TASK run on a-Y2O3/a-SiO2 interface with a nearby oxygen vacancy, a-SiO2 side, 4.3 Å from interface 1, site with 2 Si nearest neighbors (remark: one site in one model; shallow levels aren't counted) finished: stable charge with the Fermi level at the VBM of amorphous Y2O3 = 2 e, stable charge with the Fermi level at the CBM of amorphous Y2O3 = 0.00 e